## ZrPdAg in P63/mmc
r²SCAN results
Zr 4d contribution to N(E_F) in states per eV per Zr atom: 1.16
Pd 4d contribution to N(E_F) in states per eV per Pd atom: 0.13
Ag 4d contribution to N(E_F) in states per eV per Ag atom: 0.084